Calculated properties

Formula; Case; Functional; Formation energy with Fermi level in mid gap [eV]
2H-MoSe2; interstitial hydrogen atom (H_i), optimal growth conditions for forming the defect; r²SCAN+rVV10 with HSE06 band edges; 1.63